Calculated properties

According to DFT (LDA), the (11-20) surface of PbSnTe2 in R-3m (9.0 Å film) has a theoretical smallest valence-to-conduction band gap at the same k-point of 0.673 eV. At the N12-SX level, the tetragonal PbSr<sub>3</sub>Te<sub>4</sub> (110) surface in P4/mmm (slab thickness = 16.4 Å) shows a theoretical smallest valence-to-conduction band gap at the same k-point of 2.010 eV. According to DFT (r2SCAN), the trigonal NaKTeBr<sub>6</sub> (11-20) surface in P312 (slab thickness = 14.7 Å) has a theoretical smallest valence-to-conduction band gap at the same k-point of 1.458 eV. According to HSEsol, tetragonal Ca<sub>3</sub>BaSe<sub>4</sub> in P4/mmm has a theoretical smallest valence-to-conduction band gap at the same k-point of 2.765 eV. According to optB88-vdW, the orthorhombic SrS<sub>3</sub> (100) surface in Aea2 (slab thickness = 13.5 Å) has a theoretical smallest valence-to-conduction band gap at the same k-point of 0.935 eV. At the hybrid DFT (HSE06) level, the monoclinic AlCaSiN<sub>3</sub> (100) surface in P2<sub>1</sub> (slab thickness = 14.7 Å) shows a theoretical smallest valence-to-conduction band gap at the same k-point of 3.391 eV. In experiments on bulk AlCaSiN3 (orthorhombic, Cmc21), the band gap is 4.91 eV. According to HISS, the monoclinic CdPb<sub>4</sub>Te<sub>5</sub> (100) surface in C2/m (slab thickness = 15.4 Å) has a theoretical smallest valence-to-conduction band gap at the same k-point of 1.193 eV. At the HISS level, the (100) surface of ZnSiO3 in Pnma (9.8 Å film) shows a theoretical smallest valence-to-conduction band gap at the same k-point of 5.311 eV. According to hybrid DFT (HSE06), the trigonal ZnHg<sub>2</sub>Te<sub>3</sub> (11-20) surface in P3m1 (slab thickness = 6.7 Å) has a theoretical smallest valence-to-conduction band gap at the same k-point of 1.702 eV. At the HISS level, MgPbBr4 in P2/m shows a theoretical smallest valence-to-conduction band gap at the same k-point of 4.791 eV and a hole effective mass m<sub>h</sub>* harmonically averaged over directions of 0.839 m₀. According to hybrid DFT (HSE06), the (110) surface of CaGaI3 in C2/m (19.4 Å film) has a theoretical smallest valence-to-conduction band gap at the same k-point of 3.777 eV. According to HLE17, the trigonal PtRbCsC<sub>2</sub> (11-20) surface in P3m1 (slab thickness = 11.0 Å) has a theoretical smallest valence-to-conduction band gap at the same k-point of 1.783 eV. At the LDA+U level, a (100)-cut slab of SnPb<sub>2</sub>S<sub>3</sub> (approx. thickness: 8 Å, orientation: {110} (parent cubic basis), substitution: Cd for outermost Pb) shows a theoretical smallest valence-to-conduction band gap at the same k-point of 0.840 eV. At the vdW-DF3-opt2 level, a (010) film of CdGeN2 (about 14 Å thick (on the ordered crystal's own axes), with Zn for the outermost Cd) shows a theoretical smallest valence-to-conduction band gap at the same k-point of 0.986 eV. According to HISS, the (010) surface of Sr2GeO4 in Fddd (5.2 Å film) has a theoretical smallest valence-to-conduction band gap at the same k-point of 5.087 eV. According to sX-LDA, the monoclinic Cs<sub>2</sub>NH<sub>5</sub> (010) surface in Cm (slab thickness = 6.6 Å) has a theoretical smallest valence-to-conduction band gap at the same k-point of 2.949 eV. According to hybrid DFT (HSE06), tetragonal GaZn<sub>2</sub>AgO<sub>4</sub> in I-42m has a theoretical smallest valence-to-conduction band gap at the same k-point of 1.896 eV. At the r²SCAN+D4 level, the monoclinic Al<sub>2</sub>NP (010) surface in Cm (slab thickness = 6.9 Å) shows a theoretical smallest valence-to-conduction band gap at the same k-point of 2.240 eV. According to DFT (LDA), a sheet of Bi2In3SbTe9 in Cm (1 layer) has a theoretical smallest valence-to-conduction band gap at the same k-point of 0.628 eV. At the hybrid DFT (HSE06) level, the tetragonal Zn<sub>4</sub>CdSe<sub>4</sub>Te (100) surface in I-4m2 (slab thickness = 6.2 Å) shows a theoretical smallest valence-to-conduction band gap at the same k-point of 2.329 eV. At the sX-LDA level, ZrF4 in P21/c shows a theoretical smallest valence-to-conduction band gap at the same k-point of 8.128 eV. According to hybrid DFT (HSE06), the (110) surface of InGa2Al2N5 in I4mm (6.4 Å film) has a theoretical smallest valence-to-conduction band gap at the same k-point of 1.978 eV. At the hybrid DFT (HSE06) level, the orthorhombic Al<sub>2</sub>PAs (100) surface in Pca2<sub>1</sub> (slab thickness = 6.8 Å) shows a theoretical smallest valence-to-conduction band gap at the same k-point of 2.730 eV. According to DFT-PBEsol, the tetragonal PdCs<sub>2</sub>H<sub>4</sub> (100) surface in P4<sub>2</sub>/mnm (slab thickness = 9.2 Å) has a theoretical smallest valence-to-conduction band gap at the same k-point of 2.898 eV.